Simulation summary

Calculations on one boron atom introduced into the amorphous Ti₆₀Ni₄₀ structure (avg. over cells, w/o tunneling) with PBEsol + harmonic transition-state theory on rescaled r2SCAN geometries and vibrations (remark: not checked against measurements; a site's energy may be too low, if the glass itself settled; a most stable site has a host atom moved to another place, and a lower one may have been missed; the chain of hops may not join up in DFT; a learned potential made the glass; may be off by several orders of magnitude) yield a log10 of the diffusion coefficient in m²/s at 25 °C of -36.3, a log10 of the diffusion coefficient in m²/s at 100 °C of -30.3 and a log10 of the diffusion coefficient in m²/s at 400 °C of -19.7. Calculations on a slab model of the cubic ZrO₂ (111) surface (Fm-3m, free-standing, 5 cation layers) (after adsorption of 1 HF per 45 Å² on each of the two surfaces) with PBEsol on r2SCAN+rVV10 geometries (remark: not checked against measurements; the film left that phase as it relaxed, and what it became depends on the search; sensitive to the arrangement of H) yield a size of the vacuum-level shift from one face to the other of 0.00 eV. Calculations on an O atom (bonded to 2 In and 2 Zn; 3.04 Å from the defect) at an O vacancy holding one H (charge -1; as H on metal; the missing O was bonded to 1 In, 1 Ga and 2 Zn; nearest metals Ga at 2.0 Å, Zn at 2.1 Å, Zn at 2.1 Å, In at 2.5 Å and Ga at 3.3 Å) in amorphous In-Ga-Zn oxide (In:Ga:Zn = 3:1:2) with r2SCAN meta-GGA (remark: such values missed their lab check; a learned potential made the glass; it may ionize in a larger cell; metals trap two of the electrons, and in HSE06 such forms are almost never as stable as charge +1) yield a ¹⁷O C_Q of -1.67 MHz and a η (EFG) of 0.74. Calculations on the reaction B(CH3)3(g) → B(CH3)2* + CH3* (dissociative adsorption) at the two atoms of one dimer (bare Si and bare Si) on otherwise chlorine-covered, 2×1-reconstructed (001) surface of silicon (slab area 2.36 nm² per cell) with r2SCAN+rVV10 yield a length of the newly formed B–Si bond in the product of 2.05 Å and a length of the newly formed C–Si bond in the product of 1.88 Å. With PBEsol ΔSCF on r2SCAN geometries, we obtain for a hydrogen–tantalum defect pair (Hᵢ–Ta_Hf) in HZO (space group Pc) (polar orthorhombic phase, Hf and Zr in alternate (001) planes, charge -2, atom: Hf with 7 O at 2.07 to 2.33 Å and 1 H at 2.11 Å, 2.1 Å from the defect) (remark: such values missed their lab check, which had only other elements; the frozen core may make Hf's shifts 10 to 20% too large) a Hf 4f core-level shift relative to the perfect crystal of -0.68 eV. With r2SCAN+rVV10, we obtain for O₃ on α-quartz SiO₂(0001) with 9.7 F per nm² (molecularly adsorbed at 0.70 per nm²) a surface preparation energy (distortion to the adsorption geometry) of 0.01 eV, a deformation energy of the adsorbate of 0.00 eV, an adsorbate-slab interaction energy, excluding deformation energies of -0.25 eV, a nonlocal dispersion contribution to the adsorption energy of -0.11 eV, a ΔZPE_ads of 0.03 eV and an ω_max of the adsorbate (harmonic) of 1246 cm^-1. Calculations on a tin–barium defect pair (Sn_Hf–Ba_Hf) in monoclinic hafnium oxide (charge -1, spin 1/2, about C1 symmetry, nucleus: Ba with 8 O at 2.38 to 3.21 Å, part of the defect, 4.43 Å from the atom with the most spin) with PBEsol on HSE06 geometries yield a Ba-137 NQCC of -116 MHz and a spin-up minus spin-down electron count in the atom's Voronoi cell of 0.025 electrons. Calculations on interstitial H near the interface of amorphous SiO2 on monolayer MoS2 (5.1 Å into the amorphous SiO2 from interface 2, bonded to 1 O at charge +1, bonded to 1 Si at charge -1) with HSE06+D3(BJ) (remark: one site in one model; this method missed its lab check) yield a Fermi contact coupling of 1H at the atom carrying the most spin, charge state 0 of 1461.0 MHz.